First-principles data

Compound, Case, Method, Remark, Result
a-InGaZnO₄ at a low density of 4.75 g/cm³, "O atom (neighbours Ga at 1.82 Å (which has 4 O), Zn at 1.90 Å (4 O), In at 2.10 Å (4 O); 3.04 Å from the defect) at an O vacancy (charge +1; the missing O was bonded to 1 In and 1 Ga; nearest metals Ga at 1.9 Å, In at 1.9 Å, In at 3.2 Å, Zn at 3.5 Å and Zn at 3.9 Å)", LAK on r²SCAN geometries, a learned potential made the glass; this form is never the stable one in HSE06, l = 0 component of the spin population in the atom's PAW augmentation sphere 0.004 electrons; on-site p spin magnetisation within the PAW radius 0.071 electrons
H at an interstitial site in amorphous In-Ga-Zn oxide (In:Ga:Zn = 4:1:1 at. ratio), site average, HSE06 (relaxed in HSE06) + transition-state theory with r²SCAN prefactors, a learned potential made the glass; not checked against measurements; only 5 of 28 sites gave a value; in r2SCAN it would probably ionise first at most sites; a larger cell would probably lower r2SCAN's barrier at most sites, "log10 hopping rate [s⁻¹], metal-bound H to OH, lowest-E_a hop, charge state -1, 100 °C -2.0; log10 hopping rate [s⁻¹], metal-bound H to OH, lowest-E_a hop, charge state -1, 250 °C 2.4; log10 hopping rate [s⁻¹], metal-bound H to OH, lowest-E_a hop, charge state -1, 400 °C 4.9"
a free-standing (101) film of 8 cation layers cut from polar orthorhombic (Pca21) Hf0.5Zr0.5O2, "polar axis c, Hf and Zr in alternate planes, at -1.5% biaxial strain, bare, faces named by its polarization as cut", r²SCAN+rVV10, "this method missed its lab check; the film left that phase as it relaxed, and what it became depends on the search", expansion (+) or contraction (−) of the 1–2 cation layer spacing relative to bulk (numbering starts at the face the polarization points toward) -14.4 %; expansion (+) or contraction (−) of the 2–3 cation layer spacing relative to bulk (numbering starts at the face the polarization points toward) 8.0 %; expansion (+) or contraction (−) of the 3–4 cation layer spacing relative to bulk (numbering starts at the face the polarization points toward) 5.2 %; expansion (+) or contraction (−) of the 4–5 cation layer spacing relative to bulk (numbering starts at the face the polarization points toward) -1.4 %; expansion (+) or contraction (−) of the 5–6 cation layer spacing relative to bulk (numbering starts at the face the polarization points toward) 1.8 %; expansion (+) or contraction (−) of the 6–7 cation layer spacing relative to bulk (numbering starts at the face the polarization points toward) 12.5 %
(21-34) twin boundary in WC-type WC, -, r²SCAN + Landauer transport, this method missed its lab check on pure metals' clean boundaries, area-normalized resistance 9.33 fΩ m²; average reflection probability R 71.1 %; ballistic Landauer conductance per unit area 0.07623 ×10¹⁵ S/m²
O vacancy decorated with 2 F atoms near the amorphous Al₂O₃/amorphous SiO₂ interface, "depth in a-Al₂O₃ = 1.2 Å, relative to interface 1", DFT-r2SCAN, one site in one model; includes a wider rearrangement of the stack; not checked against measurements, "binding energy relative to 2 separated F interstitials 5.1 Å deep in amorphous Al₂O₃ (positive for binding), with the Fermi level at the a-Al₂O₃ CBM -0.12 eV"
gas-phase dissociation Al(EtCp) → Al + EtCp, -, r²SCAN-D4//ωB97X-D3(BJ), not checked against measurements, D_0 3.80 eV
reaction Ru(acac)3* + O* → Ru(acac)2* + CH3C(O)2CHC(CH3)O* on Ru(0001), acac: acetylacetonate, harmonic transition-state theory on r²SCAN+rVV10//rev-vdW-DF2, "the same calculation in rev-vdW-DF2 missed its lab check on barriers; the saddle is only one stage's, and another may be higher; DFT didn't follow the whole path", "log10 of the reverse rate constant in s⁻¹ at 300 °C, per site at unit coverages -1.5"
"tellurium-doped HfO₂ in the polar Pca2_1 phase, Te on 12.5% of cation sites", "σ = 0, Hf₂₈Te₄O₆₄ SQS (one configuration), monodomain, direction 1 = longest axis, direction 3 = +P defined from the fluorite structure", DFT-r2SCAN, not checked against measurements; functionals disagree widely, piezoelectric constant e33 -0.65 C m⁻²
"Si–O cleavage by HF at Si(OH)₂-O in the Si(OH)₂O(SiH₂O)₂ ring (strained-SiO₂ cluster model, aqueous)", "extra explicit waters: 3, etchant: 1 M, mechanism: associative", LC-ωPBE-D3(BJ)/SMD//B3LYP-D4, this method missed its lab check, maximum Gibbs energy rise from the reactants or any minimum to a later transition state at 25 °C 52.7 kJ/mol; base-10 logarithm of the per-bond Eyring rate in s⁻¹ at 25 °C and an etchant concentration of 1 mol L⁻¹ 3.6
interstitial H near the interface of nitrided SiO2 on the polar faces of 4H-SiC, "1.5 Å into the amorphous SiO2 from interface 1, the Si face, (0001), of 4H-SiC against nitrided SiO2, bonded to 1 C at charge +2, bonded to 1 C at charge -1", TASK, one site in one model; includes a wider rearrangement of the stack; not converged with the cell's size; the same calculation in HSE06 missed its lab check, effective correlation energy U for defect charge q = +1 1.68 eV; effective correlation energy U for defect charge q = 0 1.37 eV
gas-phase reaction Sc(MeCp)3 + NH3 → Sc(MeCp)2(NH2) + MeCpH, -, PBE0-D3(BJ), not checked against measurements, "ΔH(298 K) of reaction 17.4 kJ/mol; ΔrS(298 K, 1 bar) 58 J/(mol K)"
bare Co(0001), "ordered monolayer of the phosphonic acid C11H25O3P (R-PO(OH)2 → RPO3H* + ½ H2, R = undecyl), 3.81 molecules per nm², 1 per cell", BEEF-vdW on rev-vdW-DF2 geometries, not checked against measurements; uncertain by about 0.2 μB, change in spin moment of the ferromagnetic slab upon adsorption 0.1 μB per molecule